{"compound": "amorphous InGaZnO4 of low density (5.53 g/cm³)", "system": "Ga atom (bonded to 5 O at 1.85 to 2.26 Å), defect-free, quenched sample 8", "method": "r²SCAN", "remark": "such values missed their lab check; a learned potential made the glass", "C_Q(⁷¹Ga) [MHz]": 25.4, "ηQ": 0.19}